Computed values

Compound & Space group & Case & Functional & Result \\
\hline
Zr4AuAs & P4/mcc, No. 124 & - & OFR2 & density of states N(E) averaged over approximately EF ± 0.4 eV 0.805 states/eV per atom \\
CaTaAs2 & R-3m, No. 166 & P_As defect, substitution level 1/14 & GGA-PBEsol & density of states N(E) averaged over approximately EF ± 0.4 eV 0.435 states/eV per atom \\
Gd3SnO & C222 & - & r²SCAN & density of states N(E) averaged over approximately EF ± 0.4 eV 0.699 states/eV per atom; largest single-site spin moment (m_max) 7.135 μ_B \\
Ba3Ir4Ge4 & I-42m, No. 121 & Co_Ir defect, substitution level 1/12 & r²SCAN & density of states N(E) averaged over approximately EF ± 0.4 eV 0.530 states/eV per atom \\
Sc4SeTe5 & C2/m & - & HSE & density of states N(E) averaged over approximately EF ± 0.4 eV 0.104 states/eV per atom \\
Li3Ag6Au2 & C2/m & - & vdW-DF-cx & density of states N(E) averaged over approximately EF ± 0.4 eV 0.264 states/eV per atom \\
NbMoN2 & Pmma & neutral N interstitial, 32-atom cell & GGA-PBEsol & density of states N(E) averaged over approximately EF ± 0.4 eV 0.395 states/eV per atom \\
Ti5Al2C2N & R-3m, No. 166 & V_N^× defect, calculated in a cell of 40 atoms & r²SCAN & density of states N(E) averaged over approximately EF ± 0.4 eV 0.435 states/eV per atom \\